DFT results

formula & space group & method & result \\
\hline
monoclinic zirconium(IV) bromide & P2$_1$/c & r²SCAN & optical dielectric constant 4.52 \\
pyrochlore sodium metatantalate & - & r²SCAN & optical dielectric constant 3.95; frequency of the lowest-lying optical mode 22 1/cm; top of the phonon spectrum at Γ with the LO–TO correction applied 907 1/cm; vibrational frequency of sodium moving in phase with its own copies 121 1/cm \\
triclinic Be2 F6 K1 Na1 & P1 & r²SCAN & optical dielectric constant 1.76 \\
Bi2TeO4Br2 & I4/mmm & r²SCAN & optical dielectric constant 6.64 \\
tetragonal Cd2 Cs1 F6 Rb1 & P4/mmm & r²SCAN & optical dielectric constant 2.42 \\
orthorhombic silver(I) dicyanamide & Cmcm & r²SCAN & optical dielectric constant 3.86 \\
rhombohedral lithium aluminum hexafluoride & R$\bar{3}$ & PBEsol & optical dielectric constant 2.03; lowest zone-centre optical mode frequency 139 1/cm; top of the phonon spectrum at Γ with the LO–TO correction applied 711 1/cm; 1/ε$_∞$ − 1/ε_0 0.375 \\
monoclinic O3 Pt1 Se1 & C2/m & r²SCAN & optical dielectric constant 5.03 \\